formula	symmetry	case	functional	surface energy σ [J m⁻²]
tetragonal ErAgSn₂(100) slab	P4/mmm, #123	-	r2SCAN+rVV10	0.96
hexagonal ThTiGe₃(101̄0) slab	P6₃/mmc, #194	-	DFT (r2SCAN)	1.10
trigonal RbP₃O₈(101̄2) slab	P3̄, #147	-	DFT (r2SCAN)	0.49
orthorhombic perovskite GdGaO₃(121) slab	-	-	DFT (r2SCAN)	1.37
CrB-type NbB	Cmcm	(111) surface	DFT (r2SCAN)	3.13
KCdCl3	Pnma	(100) surface	r2SCAN+rVV10	0.34
trigonal LaGeSbO₆(101̄1) slab	P312, #149	-	r2SCAN+rVV10	1.26
B33 TiNi(130) slab	-	NSP calculation	DFT (r2SCAN)	2.32
orthorhombic TaAl(100) slab	Cmmm, #65	-	DFT (r2SCAN)	2.32
rhombohedral Zr₄O(21̄1̄3) slab	R3̄, #148	-	r2SCAN+rVV10	2.12
L10 CrPt(201) slab	-	-	DFT (r2SCAN)	2.31
monoclinic AgCdAlTe₃(112) slab	Cm, #8	-	r2SCAN+rVV10	0.41